With HSE06 on r2SCAN geometries, we obtain for a Ga atom (bonded to 5 O; 3.12 Å from the defect) at an O vacancy with one H 3.5 Å away (charge -1; as H on metal; the missing O was bonded to 2 In and 1 Zn; the metals nearest to the vacant site are In at 1.6 Å, Zn at 1.7 Å, Zn at 1.8 Å, In at 3.6 Å and Zn at 4.0 Å) in amorphous In-Ga-Zn-O (In:Ga:Zn = 2:1:2) (remark: such values missed their lab check; a learned potential made the glass; metals trap two of the electrons, and in HSE06 such forms are almost never as stable as charge +1) a ⁷¹Ga quadrupole coupling constant (C_Q) of 25.9 MHz.
Calculations on a Ga atom (bonded to 4 O at 1.78 to 1.97 Å) in amorphous InGaO_x (In/Ga = 1/2) (quenched sample no. 8, free of defects) with r2SCAN (remark: such values missed their lab check; a learned potential made the glass) yield a ⁷¹Ga quadrupole coupling constant (C_Q) of -29.2 MHz and an asymmetry parameter η of the electric field gradient tensor of 0.11.
Calculations on a Ga atom (bonded to 4 O; 2.27 Å from the defect) at interstitial H (charge -1; as a hydroxyl; nearest metals Ga at 2.3 Å, Zn at 2.4 Å, Zn at 2.5 Å, Zn at 2.6 Å and In at 2.6 Å) in a-InGaZnO4 (cooling rate 3 K/ps) with LAK on r2SCAN geometries (remark: such values missed their lab check; a learned potential made the glass; it may ionize in a larger cell; metals trap two of the electrons, and in HSE06 such forms are almost never as stable as charge +1) yield a ⁷¹Ga quadrupole coupling constant (C_Q) of 15.3 MHz.
With HSE06 on r2SCAN geometries, we obtain for a Ga atom (bonded to 4 O; 2.67 Å from the defect) at interstitial H (charge -1; as a hydroxyl; nearest metals Zn at 2.5 Å, Zn at 2.5 Å, In at 2.7 Å, Ga at 2.7 Å and Zn at 3.2 Å) in amorphous In-Ga-Zn-O (In:Ga:Zn = 2:1:3) (remark: such values missed their lab check; a learned potential made the glass; it may ionize in a larger cell; metals trap two of the electrons, and in HSE06 such forms are almost never as stable as charge +1) a ⁷¹Ga quadrupole coupling constant (C_Q) of -24.4 MHz.
Calculations on a Ga atom (bonded to 4 O; 3.28 Å from the defect) at an O vacancy (charge 0; the missing O was bonded to 2 Ga and 1 Zn; nearest metals Ga at 1.6 Å, Ga at 1.7 Å, Zn at 2.6 Å, Ga at 3.0 Å and Ga at 3.3 Å) in amorphous GaZnO_x (Ga/Zn = 5/1) with r2SCAN (remark: such values missed their lab check; a learned potential made the glass) yield a ⁷¹Ga quadrupole coupling constant (C_Q) of 18.3 MHz and an asymmetry parameter η of the electric field gradient tensor of 0.31.
Calculations on a Ga atom (bonded to 4 O at 1.81 to 1.88 Å) in amorphous InGaO_x (In/Ga = 1/5) (quenched sample no. 3, free of defects) with r2SCAN (remark: such values missed their lab check; a learned potential made the glass; the sign means little, as η is near 1) yield a ⁷¹Ga quadrupole coupling constant (C_Q) of -15.4 MHz and an asymmetry parameter η of the electric field gradient tensor of 0.92.
Calculations on a Ga atom (bonded to 4 O; 3.25 Å from the defect) at an O vacancy holding one H (charge -1; as H on metal; the missing O was bonded to 2 In, 1 Ga and 1 Zn; nearest metals Ga at 1.8 Å, In at 2.1 Å, In at 2.2 Å, Zn at 2.2 Å and In at 3.5 Å) in amorphous In-Ga-Zn-O (In:Ga:Zn = 5:1:3) with LAK on r2SCAN geometries (remark: such values missed their lab check; a learned potential made the glass; it may ionize in a larger cell; metals trap two of the electrons, and in HSE06 such forms are almost never as stable as charge +1) yield a ⁷¹Ga quadrupole coupling constant (C_Q) of 13.3 MHz.
Calculations on a Ga atom (bonded to 4 O; 3.55 Å from the defect) at an O vacancy with one H 2.6 Å away (charge -1; as H on metal; the missing O was bonded to 2 In and 2 Zn; the metals nearest to the vacant site are In at 1.6 Å, In at 1.9 Å, Zn at 2.6 Å, Zn at 2.7 Å and Zn at 2.9 Å) in amorphous In-Ga-Zn oxide (In:Ga:Zn = 5:1:6) with HSE06 on r2SCAN geometries (remark: such values missed their lab check; a learned potential made the glass; it may ionize in a larger cell; metals trap two of the electrons, and in HSE06 such forms are almost never as stable as charge +1) yield a ⁷¹Ga quadrupole coupling constant (C_Q) of -12.3 MHz.
With r2SCAN, we obtain for a Ga atom (bonded to 4 O; 2.60 Å from the defect) at an O vacancy with one H 3.3 Å away (charge -1; as H on metal; the missing O was bonded to 2 Ga and 1 Zn; the metals nearest to the vacant site are In at 1.5 Å, Ga at 1.8 Å, Zn at 2.1 Å, In at 3.2 Å and Ga at 3.3 Å) in amorphous In-Ga-Zn-O (In:Ga:Zn = 1:2:1) (remark: such values missed their lab check; a learned potential made the glass; metals trap two of the electrons, and in HSE06 such forms are almost never as stable as charge +1; the sign means little, as η is near 1) a ⁷¹Ga quadrupole coupling constant (C_Q) of 12.7 MHz and an asymmetry parameter η of the electric field gradient tensor of 0.94.
With r2SCAN, we obtain for a Ga atom (neighbours O at 1.79, 1.84, 1.85 and 1.90 Å; nearest metal Ga at 3.08 Å; 2.46 Å from the defect) at interstitial H (charge +1; as a hydroxyl; nearest metals Ga at 2.4 Å, Ga at 2.5 Å, Zn at 2.8 Å, Zn at 2.8 Å and Ga at 3.0 Å) in amorphous GaZnO_x (Ga/Zn = 1/1) (remark: such values missed their lab check; a learned potential made the glass; the sign means little, as η is near 1) a ⁷¹Ga quadrupole coupling constant (C_Q) of -16.1 MHz and an asymmetry parameter η of the electric field gradient tensor of 0.93.
With r2SCAN, we obtain for a Ga atom (with a share of the trapped electrons; neighbours O at 1.87, 1.90 and 1.93 Å; nearest metal Ga at 2.46 Å; 3.48 Å from the defect) at an O vacancy holding one H (charge -1; as H on metal; the missing O was bonded to 2 Ga and 1 Zn; nearest metals Ga at 1.6 Å, Zn at 1.8 Å, Ga at 3.1 Å, Zn at 3.4 Å and Ga at 3.5 Å) in amorphous GaZnO_x (Ga/Zn = 2/1) (remark: such values missed their lab check; a learned potential made the glass; metals trap two of the electrons) a ⁷¹Ga quadrupole coupling constant (C_Q) of -24.5 MHz and an asymmetry parameter η of the electric field gradient tensor of 0.76.
Calculations on a Ga atom (bonded to 6 O; 3.02 Å from the defect) at interstitial H (charge +1; as a hydroxyl; nearest metals Ga at 2.3 Å, Ga at 2.4 Å, Ga at 2.7 Å, Ga at 3.0 Å and Ga at 3.0 Å) in amorphous In-Ga-Zn oxide (In:Ga:Zn = 1:4:1) with HSE06 on r2SCAN geometries (remark: such values missed their lab check; a learned potential made the glass) yield a ⁷¹Ga quadrupole coupling constant (C_Q) of -25.9 MHz.
With r2SCAN, we obtain for a Ga atom (bonded to 4 O at 1.82 to 1.94 Å) in amorphous GaZnO_x (Ga/Zn = 1/2) (quenched sample no. 4, free of defects) (remark: such values missed their lab check; a learned potential made the glass) a ⁷¹Ga quadrupole coupling constant (C_Q) of 24.6 MHz and an asymmetry parameter η of the electric field gradient tensor of 0.37.
With HSE06 on r2SCAN geometries, we obtain for a Ga atom (bonded to 5 O; to 4 O without the defect; 3.44 Å from the defect) at an O vacancy holding one H (charge +1; as H on metal; the missing O was bonded to 3 Ga; nearest metals Ga at 1.8 Å, Ga at 1.8 Å, Ga at 3.3 Å, Ga at 3.4 Å and Ga at 3.4 Å) in amorphous In-Ga-Zn oxide (In:Ga:Zn = 1:3:2) (remark: such values missed their lab check; a learned potential made the glass) a ⁷¹Ga quadrupole coupling constant (C_Q) of -23.9 MHz.
Calculations on a Ga atom (bonded to 5 O; 3.31 Å from the defect) at interstitial H (charge -1; as H on metal; nearest metals In at 1.8 Å, Ga at 2.4 Å, Ga at 2.9 Å, In at 2.9 Å and Zn at 3.0 Å) in amorphous In-Ga-Zn-O (In:Ga:Zn = 3:2:1) with HSE06 on r2SCAN geometries (remark: such values missed their lab check; a learned potential made the glass; usually not the lowest form at this charge) yield a ⁷¹Ga quadrupole coupling constant (C_Q) of -29.4 MHz.
Calculations on a Ga atom (bonded to 5 O; 2.90 Å from the defect) at interstitial H (charge -1; as a hydroxyl; nearest metals Ga at 2.4 Å, Ga at 2.5 Å, Ga at 2.7 Å, Ga at 2.9 Å and Ga at 3.2 Å) in amorphous Ga2O3 (a-Ga2O3) with HSE06 on r2SCAN geometries (remark: such values missed their lab check; a learned potential made the glass; metals trap two of the electrons; includes a lasting rearrangement of the glass) yield a ⁷¹Ga quadrupole coupling constant (C_Q) of -16.0 MHz.
Calculations on a Ga atom (bonded to 4 O; 3.33 Å from the defect) at an O vacancy (charge 0; the missing O was bonded to 1 Ga and 2 Zn; nearest metals Zn at 1.6 Å, Ga at 1.6 Å, Zn at 2.1 Å, Zn at 3.3 Å and Ga at 3.3 Å) in amorphous In-Ga-Zn-O (In:Ga:Zn = 1:1:2) with HSE06 on r2SCAN geometries (remark: such values missed their lab check; a learned potential made the glass; includes a lasting rearrangement of the glass; the sign means little, as η is near 1) yield a ⁷¹Ga quadrupole coupling constant (C_Q) of 7.5 MHz.
With LAK on r2SCAN geometries, we obtain for a Ga atom (bonded to 5 O; 3.87 Å from the defect) at an O vacancy (charge 0; the missing O was bonded to 4 In; nearest metals In at 1.6 Å, In at 2.2 Å, In at 2.2 Å, In at 2.6 Å and In at 3.6 Å) in amorphous In-Ga oxide (In:Ga = 2:1) (remark: such values missed their lab check; a learned potential made the glass) a ⁷¹Ga quadrupole coupling constant (C_Q) of 15.0 MHz.
With LAK on r2SCAN geometries, we obtain for a Ga atom (bonded to 4 O; 3.63 Å from the defect) at an O vacancy with one H 2.6 Å away (charge -1; as H on metal; the missing O was bonded to 1 In, 1 Ga and 2 Zn; the metals nearest to the vacant site are Ga at 1.6 Å, In at 1.7 Å, Zn at 2.2 Å, Zn at 2.3 Å and Zn at 3.6 Å) in amorphous In-Ga-Zn-O (In:Ga:Zn = 2:1:1) (remark: such values missed their lab check; a learned potential made the glass; metals trap two of the electrons, and in HSE06 such forms are almost never as stable as charge +1) a ⁷¹Ga quadrupole coupling constant (C_Q) of 12.4 MHz.
Calculations on a Ga atom (neighbours O at 1.81, 1.84, 1.84 and 1.94 Å; nearest metal Ga at 2.71 Å; 2.72 Å from the defect) at an O vacancy (charge +2; the missing O was bonded to 2 Ga and 1 Zn; nearest metals Zn at 2.2 Å, In at 2.5 Å, Ga at 2.7 Å, Ga at 3.0 Å and Zn at 3.2 Å) in amorphous In-Ga-Zn-O (In:Ga:Zn = 2:3:1) with HSE06 on r2SCAN geometries (remark: such values missed their lab check; a learned potential made the glass) yield a ⁷¹Ga quadrupole coupling constant (C_Q) of 22.0 MHz and an asymmetry parameter η of the electric field gradient tensor of 0.04.